Calculated properties

Q: What does MS-PBEl give for KTiF2BrCl [No. 139] (remark: doubtful: it includes the strain energy of another functional's geometry)?
A: The E_f is -2.40 eV/atom.

Task: estimate the HSE06 result for TiW3 [No. 129].
Answer: E_f 0.02 eV/atom

Task: estimate the BEEF-vdW result for RbCdIrI4Cl2 [No. 5].
Answer: E_f -0.89 eV/atom

Q: What does PBEsol give for BaAu [P63/mmc]?
A: The E_f is -0.59 eV/atom.

Task: estimate the optB86b-vdW result for RbBaSrTlI6 [R3] (remark: doubtful: it includes the strain energy of another functional's geometry).
Answer: E_f -1.77 eV/atom

Q: What does MACE-MPA-0 (machine-learned potential) give for ScCo2Ag [P4/mmm]?
A: The E_f is 0.03 eV/atom.

Q: What does HSE06 give for HfTa5C6 [P-3m1] (remark: doubtful: it includes the strain energy of another functional's geometry)?
A: The E_f is -0.82 eV/atom.

Q: What does RPA@r²SCAN give for MoRh [R-3m]?
A: The E_f is -0.02 eV/atom.

Task: estimate the r2SCAN result for CdBr3 [No. 5] (remark: doubtful: it relaxed to a cell whose proportions differ from the given one's by over 8%).
Answer: E_f -0.88 eV/atom

Task: estimate the RPA@r²SCAN result for Hf2TiSSe5 [No. 156].
Answer: E_f -1.43 eV/atom

Task: estimate the mBEEF result for MgPb2SnS4 [No. 12] (remark: doubtful: it includes the strain energy of another functional's geometry).
Answer: E_f -0.70 eV/atom

Q: What does r²SCAN+rVV10 give for Sn2SiGeSe8 [P-1] (remark: doubtful: it includes the strain energy of another functional's geometry)?
A: The E_f is -0.33 eV/atom.

Task: estimate the WC result for TiAuGa [No. 216].
Answer: E_f -0.43 eV/atom

Q: What does rev-vdW-DF2 give for zinc(II) fluoride [No. 166]?
A: The E_f is -2.32 eV/atom.
Experimentally, ZnF2 (tetragonal, P42/mnm) has a formation enthalpy of -764 kJ/mol.

Q: What does RPA@r²SCAN give for bismuth selenide chloride [No. 160] (remark: doubtful: it includes the strain energy of another functional's geometry)?
A: The E_f is -0.71 eV/atom.

Q: What does PBEsol give for TiV3O6 [No. 146] (remark: doubtful)?
A: The E_f is -2.52 eV/atom.

Q: What does HSE06 give for Cu3SbTe4 [No. 215]?
A: The E_f is -0.15 eV/atom.

Task: estimate the SOGGA result for CoCuPt8 [Cmmm] (remark: doubtful: it includes the strain energy of another functional's geometry).
Answer: E_f -0.01 eV/atom

Task: estimate the PBEsol result for TiRh2Al3 [No. 123].
Answer: E_f -0.85 eV/atom

Q: What does r²SCAN+D3(BJ)-ATM give for ZrTiSb [P4/nmm]?
A: The E_f is -0.76 eV/atom.

Task: estimate the SCAN+rVV10 result for Ba3Be3As2PH3 [R3].
Answer: E_f -0.83 eV/atom

Q: What does HSE06 give for PtNiCuAl3 [No. 99]?
A: The E_f is -0.70 eV/atom.

Task: estimate the optB88-vdW result for V3Mo2Ru [No. 123].
Answer: E_f -0.21 eV/atom

Task: estimate the WC result for BaSr2Ga3 [No. 2].
Answer: E_f -0.44 eV/atom

Q: What does PET-OMAD-S (machine-learned potential) give for PdZn7 [No. 225]?
A: The E_f is -0.20 eV/atom.

Q: What does r²SCAN+D4 give for In2Al2PSb2As [No. 25]?
A: The E_f is -0.31 eV/atom.

Q: What does WC give for K4H3F [I4/mmm] (remark: doubtful: it includes the strain energy of another functional's geometry)?
A: The E_f is -0.83 eV/atom.

Q: What does PBEsol+D3(BJ) give for NaLiAgP [No. 216]?
A: The E_f is -0.35 eV/atom.

Task: estimate the HSE06+D3(BJ) result for Zr3S3SeTe2 [No. 157].
Answer: E_f -1.53 eV/atom

Task: estimate the revTPSS result for Ti2PdTe3Se3 [No. 146] (remark: doubtful: it includes the strain energy of another functional's geometry).
Answer: E_f -0.72 eV/atom

Task: estimate the MACE-MPA-0 (machine-learned potential) result for Zn2Hg2SeTe3 [No. 156].
Answer: E_f -0.34 eV/atom

Q: What does PBEsol give for V3W5 [Im-3m]?
A: The E_f is -0.09 eV/atom.